Simulation summary

isolated slab with 7 metal-atom layers built from bulk non-polar Pbcn ZrO2 in the (011) orientation, indices defined for lattice constants 5.0, 5.6, 5.2 Å, nothing adsorbed
functional: r2SCAN on r2SCAN+rVV10 geometries
remark: not checked against measurements; the Pbcn crystal isn't quite a minimum; the film left that phase as it relaxed, and what it became depends on the search
surface excess energy per unit area relative to the parent crystal, averaged over both sides: 1.630 J m⁻²
excess energy over the monoclinic bulk crystal (space group P21/c): 684.4 meV per cation
abs. face-to-face vacuum-level offset: 0.00 eV

freestanding (111)-oriented Hf0.5Zr0.5O2 thin film 5 cation layers thick, cut from the ferroelectric orthorhombic Pca2_1 phase, polar axis c, Hf and Zr in alternate planes, in-plane lattice relaxed, with areas as cut, bare
functional: r2SCAN on r2SCAN+rVV10 geometries
remark: not checked against measurements; includes the effect of the field from its faces' net charge
surface excess energy per unit area relative to the parent crystal, averaged over both sides: 1.393 J m⁻²
excess energy over the monoclinic bulk crystal (space group P21/c): 449.3 meV per cation

freestanding (001)-oriented HfO2 thin film 12 cation layers thick, cut from the ferroelectric orthorhombic Pca2_1 phase, c as the polar axis, unpassivated, surface polarity assigned as cleaved
functional: r2SCAN on r2SCAN+rVV10 geometries
remark: not checked against measurements; the film left that phase as it relaxed, and what it became depends on the search; the phase may yet survive in DFT; a lower form may have been missed
surface excess energy per unit area relative to the parent crystal, averaged over both sides: 1.737 J m⁻²
excess energy over the monoclinic bulk crystal (space group P21/c): 298.4 meV per cation
electron potential energy in vacuum outside the positive polar surface minus that outside the negative one: 0.02 eV